| Crystal | Space group | Theory | Remark | Energy of mixing from SnTe and CaTe in the Fm-3m structure [meV/atom] |
|---|---|---|---|---|
| SnCaTe2 | P4/mmm | DFT-LDA | doubtful | 21.55 |